Computed values

## a (101) superlattice of rutile TiO2 and SnO2, 1 and 3 cation planes in turn, stress-free
r2SCAN+rVV10 results
remark: not checked against measurements
energy with respect to 0.25 rutile TiO2 + 0.75 rutile SnO2: 63.7 meV per formula unit